Computed values

TaRuCoAl [P4mm, #99] by MS-B86bl -> mean density of states in a window of roughly ±0.2 eV centred on E_F 0.551 states/eV per atom, mean Fermi velocity ⟨v_F⟩ 3.110 10⁵ m/s
Hf3Te2 [I4/mmm, #139], (001) plane strained biaxially by +0.75% by r2SCAN-L -> mean density of states in a window of roughly ±0.2 eV centred on E_F 0.488 states/eV per atom
AlNiP [P-6m2, #187] by DFT-HSE06 -> mean density of states in a window of roughly ±0.2 eV centred on E_F 0.278 states/eV per atom, mean Fermi velocity ⟨v_F⟩ 10.23 10⁵ m/s
Ti3Te [Pm-3n, #223] by DFT-PBEsol -> mean density of states in a window of roughly ±0.2 eV centred on E_F 1.483 states/eV per atom, Hill shear modulus 25.50 GPa, modulus of elasticity (Hill average) 71.78 GPa, elastic stiffness constant C11 214.1 GPa, elastic stiffness constant C12 86.59 GPa, elastic stiffness constant C44 12.29 GPa
ZrTe [P-6m2], +0.75% uniaxial strain along [11-20] by DFT-PBEsol -> mean density of states in a window of roughly ±0.2 eV centred on E_F 0.150 states/eV per atom, elastic strain energy 0.414 meV/atom, uniaxial stress (+ tensile, − compressive) 0.714 GPa
CsCl-type RuAl, -3% uniaxial strain parallel to [111] by DFT-HSE06 -> mean density of states in a window of roughly ±0.2 eV centred on E_F 0.617 states/eV per atom, mean Fermi velocity ⟨v_F⟩ 6.780 10⁵ m/s, elastic strain energy 14.82 meV/atom, uniaxial stress (+ tensile, − compressive) -12.22 GPa
Pt2CuGa [P4/mmm, #123] by DFT-r2SCAN -> mean density of states in a window of roughly ±0.2 eV centred on E_F 0.196 states/eV per atom, mean Fermi velocity ⟨v_F⟩ 5.467 10⁵ m/s
Ti3Sn [Pm-3m, #221] by DFT-r2SCAN -> mean density of states in a window of roughly ±0.2 eV centred on E_F 1.216 states/eV per atom, mean Fermi velocity ⟨v_F⟩ 1.895 10⁵ m/s